## Si (Fd-3m), interstitial Au at the perfect screw dislocation, Burgers vector 1/2⟨110⟩, line along ⟨110⟩, core structure: glide set, reconstructed with a double period, one defect per 15.4 Å of line
r2SCAN meta-GGA results
nearest-neighbour distance of Au in the bulk, charge state +1: 2.45 Å
Löwdin charge of Au in the bulk, charge state +1: 0.77 e